Compound, System, Theory, Result
water-solvated [Sn(C₂O₄)(OH)₂(H₂O)₂] complex, "octahedral, singlet, ligand bound by 2 carboxyl O; ligand, in any protonation state: oxalate", B3LYP-D4/C-PCM with 12 explicit outer waters, mean bond length from Sn to the ligand's carboxyl O 2.127 Å; mean bond length from Sn to hydroxide 2.015 Å; mean bond length from Sn to water 2.135 Å; number of hydrogen bonds donated to the outer waters 5; number of hydrogen bonds accepted from the outer waters 6
Sn(C₂O₄)(OH)₄²⁻ ion in water solution, "octahedral, singlet, ligand bound by 2 carboxyl O; ligand, in any protonation state: oxalate", B3LYP-D4/C-PCM with 12 explicit outer waters, mean bond length from Sn to the ligand's carboxyl O 2.178 Å; mean bond length from Sn to hydroxide 2.053 Å; number of hydrogen bonds donated to the outer waters 4; number of hydrogen bonds accepted from the outer waters 9